With r2SCAN+rVV10, we obtain for La2Bi3Te (P4mm) an energy of formation of -1.1 eV/atom.